Simulation summary

Calculations on a nanosheet of Nb3SnSe2S6 with WC (remark: doubtful: it includes the strain energy of another functional's geometry) yield an E_mix (reference: Nb3SnS8 and Nb3SnSe8 sheets of the same type) of -6.197 meV atom⁻¹.